Computed values

When La6In2CO (P4/mmm) is calculated with DFT (PBE), the bulk modulus is 60 GPa.
We ran HSE06@PBE on Se-site P (PSe) in a sheet of ordered InSe0.5S0.5 (site fraction 1/9) (remark: doubtful) and found that its electron affinity is 5.5 eV.